DFT results

1. Cd2HgCl6 (Immm): PBEsol volume per atom 23.3 Å3/atom
2. CSi3 (C2): PBE+SOC (remark: doubtful: it includes the strain energy of another functional's geometry) heat of formation 0.39 eV per atom